Simulation summary

r²SCAN run on Co2SiGe2 (space group P-3m1) finished: density of states within about 0.2 eV of the Fermi level = 0.423 states/eV per atom
GGA-PBEsol run on CrB-type ScSi (space group Cmcm) finished: density of states within about 0.2 eV of the Fermi level = 0.521 states/eV per atom, mean Fermi velocity = 4.299 10⁵ m/s
optB88-vdW run on cubic antiperovskite AuCa3N finished: density of states within about 0.2 eV of the Fermi level = 0.512 states/eV per atom
GGA-PBEsol run on IrPt3Si2 (space group P-4m2) finished: density of states within about 0.2 eV of the Fermi level = 0.149 states/eV per atom, shear modulus (Hill average) = 95.44 GPa, Young's modulus (Hill average) = 253.6 GPa, Drude plasma energy (mean over directions) = 6.005 eV, Drude plasma energy (in the basal plane) = 6.060 eV, Drude plasma energy (along c) = 5.893 eV
GGA-PBEsol run on AuCuGe2La2 (space group P-6m2) finished: density of states within about 0.2 eV of the Fermi level = 0.476 states/eV per atom, shear modulus (Hill average) = 45.65 GPa, Young's modulus (Hill average) = 116.7 GPa, elastic constant C11 = 175.9 GPa, elastic constant C12 = 66.94 GPa, elastic constant C13 = 59.14 GPa
GAM run on Si4Ti3W3 (space group Amm2) finished: density of states within about 0.2 eV of the Fermi level = 0.645 states/eV per atom
revTPSS run on Cu7In (space group Fm-3m) finished: density of states within about 0.2 eV of the Fermi level = 0.238 states/eV per atom
HSE run on ScZr2N3 (space group Immm) finished: density of states within about 0.2 eV of the Fermi level = 0.215 states/eV per atom
PBEsol+D3(BJ) run on Ag2CuS4Sb (space group I-42m) finished: density of states within about 0.2 eV of the Fermi level = 0.083 states/eV per atom
WC run on AuBaGe2In (space group I4mm) finished: density of states within about 0.2 eV of the Fermi level = 0.377 states/eV per atom
r²SCAN run on CrIr3 (space group Pm-3m), -1.5% biaxial strain in the (110) plane finished: density of states within about 0.2 eV of the Fermi level = 0.644 states/eV per atom, mean Fermi velocity = 6.099 10⁵ m/s, spin polarisation near the Fermi level = 41.78 %, largest spin moment on one atom = 2.318 μB, energy relative to the unstrained cell = 14.56 meV/atom, mean in-plane stress, positive in tension = -11.66 GPa
HSE12 run on Al4Ge2LaPt (space group R-3m), on the lattice of LaNiAl4Ge2 finished: density of states within about 0.2 eV of the Fermi level = 0.161 states/eV per atom
r²SCAN run on Ir3RhSr2 (space group R-3m) finished: density of states within about 0.2 eV of the Fermi level = 0.906 states/eV per atom, Drude plasma energy (mean over directions) = 3.708 eV, Drude plasma energy (in the basal plane) = 3.930 eV, Drude plasma energy (along c) = 3.218 eV, resistivity times mean free path, ρλ (mean over directions) = 13.52 10⁻¹⁶ Ω m², resistivity times mean free path, ρλ (in the basal plane) = 11.94 10⁻¹⁶ Ω m²
TM run on A15 AuTa3, +0.5% biaxial strain in the (001) plane finished: density of states within about 0.2 eV of the Fermi level = 1.474 states/eV per atom, energy relative to the unstrained cell = 1.167 meV/atom, mean in-plane stress, positive in tension = 2.301 GPa
HSE run on Rh2RuTi (space group P4/mmm) finished: density of states within about 0.2 eV of the Fermi level = 0.772 states/eV per atom, mean Fermi velocity = 4.905 10⁵ m/s, shear modulus (Hill average) = 136.4 GPa, Young's modulus (Hill average) = 350.0 GPa, elastic constant C11 = 376.7 GPa, elastic constant C12 = 233.2 GPa
HSE run on RhTa (space group Pnma) finished: density of states within about 0.2 eV of the Fermi level = 0.303 states/eV per atom
GGA-PBEsol run on Hf4PtZn (space group Cmmm) finished: density of states within about 0.2 eV of the Fermi level = 0.627 states/eV per atom
MS0 run on Pt2Ru (space group I4/mmm) finished: density of states within about 0.2 eV of the Fermi level = 1.166 states/eV per atom, mean Fermi velocity = 4.530 10⁵ m/s
HISS run on HfIr2 (space group Cmmm) finished: density of states within about 0.2 eV of the Fermi level = 0.421 states/eV per atom
MS1 run on Al3NPSb (space group P3m1), on the lattice of Ga3NPSb (remark: doubtful) finished: density of states within about 0.2 eV of the Fermi level = 0.142 states/eV per atom
DFT-LDA run on CuInSn2 (space group P4/mmm) finished: density of states within about 0.2 eV of the Fermi level = 0.409 states/eV per atom
optB88-vdW run on LaPdPt4 (space group Cmmm) finished: density of states within about 0.2 eV of the Fermi level = 0.754 states/eV per atom
LDA (VWN) run on C3MoNbTa2 (space group R3m) finished: density of states within about 0.2 eV of the Fermi level = 0.448 states/eV per atom
GGA-PBEsol run on Si2W2Zr (space group P4/mbm) finished: density of states within about 0.2 eV of the Fermi level = 0.609 states/eV per atom, shear modulus (Hill average) = 61.92 GPa, Young's modulus (Hill average) = 168.9 GPa, elastic constant C11 = 262.9 GPa, elastic constant C12 = 155.5 GPa, elastic constant C13 = 189.2 GPa
optB86b-vdW run on La2Pt4ZnAg3 (space group C222), -1% biaxial strain in the (100) plane finished: density of states within about 0.2 eV of the Fermi level = 0.382 states/eV per atom
MS2 run on Al2MoPt (space group P4/mmm) finished: density of states within about 0.2 eV of the Fermi level = 0.683 states/eV per atom, mean Fermi velocity = 3.384 10⁵ m/s
HSE run on B19 MoPt, +1.2% shear strain between [010] and [001] finished: density of states within about 0.2 eV of the Fermi level = 0.401 states/eV per atom, mean Fermi velocity = 5.769 10⁵ m/s, energy relative to the unstrained cell = 0.985 meV/atom, shear stress = 1.750 GPa
GGA-PBEsol run on Rh4RuTi5 (space group P4/mmm) finished: density of states within about 0.2 eV of the Fermi level = 1.173 states/eV per atom, elastic constant C11 = 218.8 GPa, elastic constant C12 = 237.8 GPa, elastic constant C13 = 180.6 GPa, elastic constant C33 = 283.5 GPa, elastic constant C44 = 67.15 GPa
GGA-PBEsol run on AgRh2Ru (space group P3m1) finished: density of states within about 0.2 eV of the Fermi level = 1.346 states/eV per atom, mean Fermi velocity = 3.006 10⁵ m/s, shear modulus (Hill average) = 84.41 GPa, Young's modulus (Hill average) = 226.2 GPa, elastic constant C11 = 403.8 GPa, elastic constant C12 = 169.0 GPa
LAK run on NbPd2 (space group Immm), -3% biaxial strain in the (100) plane finished: density of states within about 0.2 eV of the Fermi level = 0.565 states/eV per atom, mean Fermi velocity = 5.203 10⁵ m/s
GGA-PBEsol run on B2 CoTi, +3% biaxial strain in the (110) plane, other dimensions held finished: density of states within about 0.2 eV of the Fermi level = 1.017 states/eV per atom, mean Fermi velocity = 3.114 10⁵ m/s, spin polarisation near the Fermi level = 29.26 %, largest spin moment on one atom = 0.946 μB, energy relative to the unstrained cell = 27.12 meV/atom, mean in-plane stress, positive in tension = 10.81 GPa
r²SCAN-L run on AuBaGa3 (space group I4mm) finished: density of states within about 0.2 eV of the Fermi level = 0.423 states/eV per atom